Calculations on sodium gallium telluride (NaGaTe₂) [R-3m] with r2SCAN+rVV10 yield a net spin moment of 0.00 Bohr magnetons per atom.
Calculations on copper iron oxide (CuFeO₃) [R-3] with r2SCAN+U+rVV10 yield a formation energy of -1.11 eV atom⁻¹.